DFT results

monoclinic HgSbO$_{2}$I (No. 11)
functional: PBEsol
remark: doubtful
average nearest-neighbor distance at the 4-coordinate Hg site: 2.453 Å